* trigonal PtNi3Si5 (P3m1, no. 156): HSE06 DOS near EF (about ±0.4 eV) 0.235 states/eV per atom
* cubic Nb6PtAg (Pm-3, no. 200), point defect Au_Ag, substitution level 1/4: LDA DOS near EF (about ±0.4 eV) 1.083 states/eV per atom
* trigonal Ta2Mo (P-3m1, no. 164), point defect C_i (q = 0), 36 atoms/cell: r2SCAN DOS near EF (about ±0.4 eV) 0.834 states/eV per atom
* rhombohedral Mg2Cd2PdPtCu6 (R3m, no. 160): vdW-DF2 DOS near EF (about ±0.4 eV) 0.295 states/eV per atom
* tetragonal CaY2In9 (P4/mmm, no. 123), point defect Ag_In (site 1 of 4), substitution level 1/18: r²SCAN-L DOS near EF (about ±0.4 eV) 0.428 states/eV per atom
* La2Pt4Zn3Al (P-4m2), neutral Zn-on-La antisite, 30-atom cell: HSE06 DOS near EF (about ±0.4 eV) 0.419 states/eV per atom
* orthorhombic Mg2Rh5B4 (Fmmm, no. 69): r²SCAN+SOC DOS near EF (about ±0.4 eV) 0.291 states/eV per atom
* tetragonal VPd5Au2 (I4/mmm, no. 139): r2SCAN (remark: doubtful: a missing or small moment may come from starting with too little spin, or none) DOS near EF (about ±0.4 eV) 0.789 states/eV per atom
* Co2NiAl (R3m), Ru substituting for Co (next to 9 Co and 3 Ni), 25% Ru: PBEsol DOS near EF (about ±0.4 eV) 1.081 states/eV per atom, spin polarization ratio near the Fermi energy -22.68 %, total spin magnetic moment of the cell 3.545 μ_B, maximum site-projected spin moment 1.434 μ_B
* orthorhombic YNi3Zn2 (Cmmm, no. 65), point defect Y_i (q = 0), 36 atoms/cell: HSEsol DOS near EF (about ±0.4 eV) 0.444 states/eV per atom
* trigonal PdAuNiSn2 (P3m1, no. 156), point defect Bi_Sn (next to 3 Ni and 3 Pd), substitution level 1/12: PBEsol DOS near EF (about ±0.4 eV) 0.380 states/eV per atom
* LaPd4Ge2 (P42/mnm): MS-B86bl DOS near EF (about ±0.4 eV) 0.539 states/eV per atom